Computed values

At the PBE0-D3(BJ)/SMD//B3LYP-D4 with no outer waters and a literature proton hydration energy level, [HfF(OH)(H2O)5]2+ = [HfF(OH)2(H2O)4]+ + H+ (aqueous) (remark: the same calculation in ωB97M-V/SMD missed its lab check; the method's mean absolute error on like measurements is 4.1 log units) shows an acid dissociation constant (pKa) at 25 °C of 1.0.
At the PBE0-D3(BJ)/SMD//B3LYP-D4 with 12 explicit outer waters level, the aqueous deprotonation step [TeOF4(OH)]⁻ → [TeO2F4]²⁻ + H⁺ (remark: the same calculation in ωB97M-V/SMD missed its lab check; the method's mean absolute error on like measurements is 2.2 log units) shows an acid dissociation constant (pKa) at 25 °C of 4.3.
At the LC-ωPBE-D3(BJ)/SMD//B3LYP-D4 with no outer waters and a literature proton hydration energy level, the aqueous-phase conversion of [Ce(C2O4)(H2O)6]⁺ to [Ce(C2O4)(OH)(H2O)4] with release of H2O and H⁺ (ligand, in any protonation state: oxalate) (remark: the same calculation in ωB97M-V/SMD missed its lab check; the method's mean absolute error on like measurements is 4.1 log units; a structure keeps a stray imaginary mode) shows an acid dissociation constant (pKa) at 25 °C of 10.5.
According to ωB97M-V/C-PCM//B3LYP-D4 with no outer waters and a literature proton hydration energy, the aqueous deprotonation step [TaOF3(OH)(H2O)]⁻ → [TaOF3(OH)2]²⁻ + H⁺ (remark: the same calculation in ωB97M-V/SMD missed its lab check) has an acid dissociation constant (pKa) at 25 °C of 9.8.